beta-Si3N4 (space group P63/m), interstitial Ir, net spin 1 μB at charge +2 and 2 μB at charge +1; r2SCAN (remark: such values missed their lab check); full width at half maximum of the emission band at 0 K for electron capture at charge +2: 0.61 eV
amorphous In-Ga-Zn oxide (In:Ga:Zn = 2:1:1), O atom (bonded to 2 Ga and 1 Zn; to 1 In, 2 Ga and 1 Zn without the defect; 3.77 Å from the defect) at interstitial H (charge +1; as a hydroxyl; nearest metals Ga at 2.3 Å, In at 2.4 Å, Ga at 2.5 Å, Ga at 2.8 Å and In at 3.0 Å); LAK on r²SCAN geometries (remark: such values missed their lab check; a learned potential made the glass; the sign means little, as η is near 1); C_Q (e²qQ/h) of ¹⁷O: -2.87 MHz
V_O in a-In-Zn-O (In:Zn = 2:1), 168-atom sample no. 3; DD-PBE0 (remark: a learned potential made the glass; not checked against measurements; corrected for the glass's own relaxation; a lower path may be missing); long-range migration barrier from the lowest-energy site, charge state +2: 1.22 eV
wurtzite-phase ZnO(0001) ALD starting surface with 5.6 bridging hydroxyls (OH) per nm², reaction OH* + EtSH → SEt* + H2O (surface group's replacement), 1.08 nm² cell; HSE06-D3(BJ)//r²SCAN+rVV10 (remark: not checked against measurements; the polar slab has an unscreened field); adsorption energy before reaction (negative if bound): -0.71 eV
amorphous In-Ga-Zn-O (In:Ga:Zn = 3:2:1), O atom (bonded to 2 In, 1 Ga and 1 Zn; 3.33 Å from the defect) at an O vacancy (charge 0; the missing O was bonded to 3 In and 1 Ga; nearest metals In at 1.4 Å, Ga at 2.1 Å, In at 2.3 Å, In at 2.6 Å and Zn at 3.3 Å); r2SCAN (remark: such values missed their lab check; a learned potential made the glass; it may ionize in a larger cell); C_Q (e²qQ/h) of ¹⁷O: -2.80 MHz; EFG asymmetry parameter η: 0.59
CHCHC on N/Ti-terminated TiN(100); rev-vdW-DF2; q_Bader(ads): -0.65 e; ΔWF on adsorption, 1.07 nm² per adsorbate: 0.44 eV; wavenumber of the stiffest harmonic adsorbate mode: 3000 1/cm
isolated N⁰–Cd⁰ atom pair, lowest electronic state found, relative to the separate atoms; scalar-relativistic ωB97M-V (remark: not checked against measurements); interaction energy at a separation of 1 Å: 51.20 eV; interaction energy at a separation of 1.1 Å: 32.68 eV; interaction energy at a separation of 1.2 Å: 20.89 eV; interaction energy at a separation of 1.3 Å: 13.28 eV; interaction energy at a separation of 1.4 Å: 8.366 eV; interaction energy at a separation of 1.5 Å: 5.208 eV
amorphous InGaZnO4 of low density (5.53 g/cm³), O atom (bonded to 1 In, 1 Ga and 1 Zn; 3.62 Å from the defect) at interstitial H (charge -1; as a hydroxyl; nearest metals In at 2.5 Å, Ga at 2.6 Å, In at 2.8 Å, In at 2.8 Å and Zn at 2.9 Å); LAK on r²SCAN geometries (remark: such values missed their lab check; a learned potential made the glass; it may ionize in a larger cell; metals trap two of the electrons, and in HSE06 such forms are almost never as stable as charge +1); C_Q (e²qQ/h) of ¹⁷O: 4.09 MHz